Computed values

| formula | system | theory | remark | result |
|---|---|---|---|---|
| a-GaZnO (Ga:Zn = 2:1) | O atom (bonded to 3 Ga; 3.88 Å from the defect) at an O vacancy (charge +2; the missing O was bonded to 2 Ga and 1 Zn; nearest metals Zn at 1.8 Å, Ga at 2.1 Å, Ga at 2.6 Å, Zn at 3.0 Å and Ga at 3.3 Å) | DFT (r2SCAN) | such values missed their lab check; a learned potential made the glass | ¹⁷O quadrupolar coupling constant C_Q 4.73 MHz; ηQ 0.34 |
| In-Ga-Zn oxide (amorphous, 1:2:1 metal atomic ratio) | O atom (bonded to 1 In, 1 Ga and 1 Zn; 3.12 Å from the defect) at interstitial H (charge -1; as H on metal; nearest metals Ga at 1.6 Å, Ga at 2.7 Å, Zn at 2.7 Å, Zn at 3.0 Å and Zn at 3.3 Å) | LAK on r2SCAN geometries | such values missed their lab check; a learned potential made the glass; usually not the lowest form at this charge | ¹⁷O quadrupolar coupling constant C_Q 4.52 MHz |
| amorphous In-Ga oxide (In:Ga = 2:1) | O atom (bonded to 2 In and 1 Ga; 3.02 Å from the defect) at an O vacancy (charge 0; the missing O was bonded to 4 In; nearest metals In at 1.6 Å, In at 2.2 Å, In at 2.2 Å, In at 2.6 Å and In at 3.6 Å) | DFT (r2SCAN) | such values missed their lab check; a learned potential made the glass | ¹⁷O quadrupolar coupling constant C_Q 4.25 MHz; ηQ 0.52 |
| In-Ga-Zn oxide (amorphous, 3:2:1 metal atomic ratio) | O atom (bonded to 2 In and 1 Ga at 1.90 to 2.13 Å), no defects, quench #5 | LAK on r2SCAN geometries | such values missed their lab check; a learned potential made the glass | ¹⁷O quadrupolar coupling constant C_Q 4.82 MHz |